Calculated properties

hybrid DFT (HSE06) gives Zn3Al3AsP2S3 (space group Cm) (remark: doubtful: it includes the strain energy of another functional's geometry) an enthalpy of mixing ΔH_mix from the R3m end members ZnAlAsS and ZnAlPS of 0.599 meV atom⁻¹.
DFT (r2SCAN) predicts that a neutral Al-on-Ni antisite (site 2 of 4) in Ni9Al2Ge (space group P4/mmm) (48-atom cell) has a mean outward NN displacement Δr around the defect of 0.028 Å and a maximum atomic displacement in the host lattice of 0.131 Å.